Simulation summary

reaction Ni(CH2CHCH2)Cp(g) + 1.089 AlH(CH3)2(g) → NiAl(s) + 0.08929 AlCp(g) + 1.946 CpH(g) + 11/4 H2(g) by CCSD(T) with measured sublimation enthalpies and rev-vdW-DF2's formation energy of the solid -> ΔH_rxn(298 K) -0.51 eV
interstitial vanadium inside the layer in free-standing monolayer 2H-MoS2 by HSE (remark: the same atoms are lower as another defect; not checked against measurements) -> binding energy of the free neutral atom to the sheet (positive if bound) 0.05 eV
gaseous MgH(OMe), name: hydrido(methoxo)magnesium by ωB97M-V//ωB97X-D3(BJ) -> E(cation, optimized) − E(cation, neutral geometry) -0.40 eV
rock salt AlN with Sc on 27.1% of the cation sites, stress-free, one quasi-random Al35Sc13N48 cell by GGA-PBEsol (remark: the same calculation in HSE06 missed its lab check) -> theoretical VBM–CBM gap (counting any defect levels) 1.5 eV
InGaZnO4 with an amorphous structure, O atom (bonded to 1 In and 2 Ga; 3.38 Å from the defect) at an O vacancy (charge 0; the missing O was bonded to 1 In, 1 Ga and 1 Zn; nearest metals In at 1.6 Å, Ga at 1.6 Å, Zn at 2.7 Å, Zn at 3.1 Å and Ga at 3.4 Å) by r²SCAN (remark: not checked against measurements; a learned potential made the glass; with the core hole its sign may differ) -> initial-state O 1s core-level shift (CLS) from the mean O binding energy in the defect-free film -0.47 eV, ΔEB(O 1s, initial state) with respect to the same site in the defect-free cell -0.12 eV
reaction HCl* → Cl* + H* on Si-terminated tetragonal MoSi2(112) precovered with 8.1 Cl per nm², lateral cell area: 1.24 nm² by optB88-vdW//rev-vdW-DF2 (remark: the same calculation in rev-vdW-DF2 missed its lab check on clean surfaces' barriers; the surface itself rearranges; the layer has a lower arrangement that the search missed; counts from the reactant's rearranged layer; the top may be too high, as its layer is in a higher form than the reactant's; may include a further rebuilding of the surface) -> transition-state energy relative to the separately adsorbed products 1.21 eV
dissociative attachment process e + MoO2Br → O + MoOBr⁻ in the gas phase by B2GP-PLYP-D3(BJ)//ωB97X-D3(BJ) (remark: not checked against measurements; a ground state's spin is unsure) -> thermochemical threshold Eth(0 K) 5.01 eV
CHCHC* fragmentation step giving CHC* + CH* on a HfN(100) slab with an Hf/N mixed termination by harmonic transition-state theory on RPBE//rev-vdW-DF2 (remark: the program warned about an electronic state) -> log10(kf/s⁻¹) at 200 °C -6.1, log10(kf/s⁻¹) at 300 °C -2.7, log10(kf/s⁻¹) at 400 °C -0.3, log10 of the reverse reaction rate per site in s⁻¹ at unit coverages and 300 °C 4.0
Si–O bond cleavage in Si(OH)2F-OSi(OH)3 (a cluster model of SiO2) by NH3 in aqueous solution, associative pathway, 3 additional explicit waters, etchant concentration 1 mol/L by PBE0-D3(BJ)/SMD//B3LYP-D4 (remark: this method missed its lab check) -> largest free energy barrier at 25 °C measured from the reactants or any preceding minimum 90.9 kJ/mol, log10 of the per-bond transition state theory rate in s⁻¹ at 25 °C in 1 M etchant -3.1
reaction Rh(C2H4)2(Cp)* → Rh(C2H4)(Cp)* + C2H4* on Rh(111) precovered with 1.3 (Cp) per nm², lateral cell area: 1.57 nm² by harmonic transition-state theory on RPBE//rev-vdW-DF2 (remark: any barrier to entering the layer is left out; may be too fast, as any rise to the separated fragments isn't counted) -> log10 of the reactive sticking probability at 300 °C, assuming no blocking by the layer -15.6
electron-impact fragmentation of TaO(NH2)3 gas into the positive ion TaO(NH2)2⁺ and the negative ion NH2⁻ by PBE0-D3(BJ)//ωB97X-D3(BJ) (remark: not checked against measurements) -> thermochemical threshold Eth(0 K) 10.88 eV
amorphous mixed oxide of indium, gallium and zinc in the atomic proportions 5:1:3, In atom (bonded to 6 O; 3.71 Å from the defect) at an O vacancy holding one H (charge +1; as H on metal; the missing O was bonded to 3 In and 1 Zn; nearest metals In at 2.0 Å, In at 2.2 Å, Zn at 2.2 Å, In at 2.7 Å and In at 3.5 Å) by r²SCAN (remark: such values missed their lab check, which had only other elements; a learned potential made the glass) -> ¹¹⁵In NQCC (C_Q) 150 MHz, electric field gradient asymmetry parameter 0.35
a free-standing (211) film of 5 cation layers cut from antipolar orthorhombic (Pbca) Hf0.5Zr0.5O2, indexed on a 10.0 × 5.2 × 5.1 Å cell, Hf and Zr in alternate planes, bare by r²SCAN+rVV10 (remark: not checked against measurements) -> surface energy σ (mean of both faces) 1.6 J/m^2, energy with respect to the bulk monoclinic (P21/c) phase 460.3 meV per cation, relative energy of the parent bulk polymorph, referenced to bulk monoclinic P21/c 21.6 meV per cation, magnitude of the vacuum-level offset between the two faces 0.05 eV
F-terminated m-HfO2(-111) (18.3 F nm⁻²), etch step *HfF4 + *O + HF(g) + H2O(g) → *HfF4-F + *O-H + H2O(g) (HF splitting its H-F bond over HfF4 and O, with H2O as the proton's relay), Hf site with initial d(Hf–O) = 1.96, 1.98, 2.22 Å and d(Hf–F) = 2.01, 2.05, 2.14, 2.34 Å, 1.31 nm² supercell by rev-vdW-DF2//r²SCAN+rVV10 (remark: not checked against measurements; other bonds change too; the surface is metastable, as it has a lower form) -> reaction energy from the separated reactants to the separated products 0.71 eV, reaction energy from the separated reactants to the separated products, at the best site found -0.07 eV
gaseous Si(CH2Ph)Cl3, name: (benzyl)trichlorosilane by B2GP-PLYP-D3(BJ)//ωB97X-D3(BJ) -> electron affinity (adiabatic) 0.39 eV
a free-standing (101) film of 8 cation layers cut from polar orthorhombic (Pca21) ZrO2, polar axis c, with 1 × (O replaced by 2 Cl) on each face per 37 Å² cell, faces named by its polarization as cut by LDA on r²SCAN+rVV10 geometries (remark: not checked against measurements) -> relative energy of the parent bulk polymorph, referenced to bulk monoclinic P21/c 40.1 meV per cation
amorphous indium gallium oxide with an atomic In:Ga ratio of 3:1, O atom (neighbours In at 2.09 Å (which has 5 O), In at 2.15 Å (6 O), Ga at 2.16 Å (5 O), In at 2.38 Å (6 O)), melt-quench model no. 4, without defects, 1 eV smearing, energy calibration from the experimental ZnO peak position by r²SCAN with a full core hole (remark: such values missed their lab check; a learned potential made the glass) -> O K-edge absorption onset at a cross section of 0.25 Mb 531.43 eV, O K-edge XAS intensity-weighted average energy (IWAE, 528–548 eV) 538.20 eV, oxygen K-edge absorption peak energy (1st of 2 peaks) 533.1 eV, absorption peak position E_peak at the O K edge (peak 2 of 2) 538.6 eV
gaseous SiF3Cl⁻, doublet, anion of: chlorotrifluorosilane by ωB97X-D3(BJ) -> ∠(F–Si–F)_max 104 °
ZrN (Fm-3m), Ti migration by the vacancy mechanism, on Zr's site, paired with a vacancy of Zr by r²SCAN (remark: not checked against measurements; activation energies built on it missed their lab check) -> migration barrier in all three dimensions 3.93 eV, highest saddle-point energy for solute jumps, relative to the most stable solute–vacancy pair 3.42 eV
GaP (gallium phosphide), As on the Ga site, zero net charge by r²SCAN -> isotropic on-site force constant of As 8.7 eV/Å²
amorphous In-Ga-Zn oxide (In:Ga:Zn = 1:2:1), O atom (bonded to 3 Ga and 1 Zn; 3.13 Å from the defect) at an O vacancy (charge +2; the missing O was bonded to 2 Ga and 1 Zn; nearest metals Zn at 2.2 Å, Ga at 2.3 Å, Ga at 2.6 Å, Zn at 3.3 Å and Zn at 3.5 Å) by HSE06 on r²SCAN geometries (remark: such values missed their lab check; a learned potential made the glass) -> C_Q(¹⁷O) 5.15 MHz
CH2NHC(ads) on Ni(111) by rev-vdW-DF2 (remark: this method missed its lab check) -> formation energy E_f with respect to gaseous CH4, NH3 and H2 2.76 eV
hydroxylated wurtzite ZnO(0001), OH_br density = 5.6 nm⁻² (br = bridging), reaction O-H* + Hf(NMe2)4 → O-Hf(NMe2)3* + HNMe2 (first ligand exchange), lateral cell area of 1.08 nm² by rev-vdW-DF2//r²SCAN+rVV10 (remark: not checked against measurements; the polar slab has an unscreened field) -> E_ads before reaction (negative = bound) -2.48 eV, reaction energy from separated reactants to separated products -2.63 eV, product-complex energy relative to the separated reactants (products adsorbed, not yet desorbed) -3.01 eV, energy of desorption of the gaseous product 0.38 eV
Mo3Si (molybdenum silicide) (Pm-3n, no. 223), unsupported (100) film with a thickness of 0.67 nm, made, transport at 300 K along the in-plane <100> axis of higher resistivity, slab of 5 atomic layers ending in Mo/Si planes on both sides by RPBE on rescaled r²SCAN geometries (remark: not checked against measurements) -> ballistic-limit G/W 6.45 G₀/nm, G_ballistic/A 0.738 ×10¹⁵ S/m², (G_bal/A)/(G_bal/A)_bulk 0.918, relative conductivity σ/σ_bulk (constant-τ approximation, same τ for both) 0.711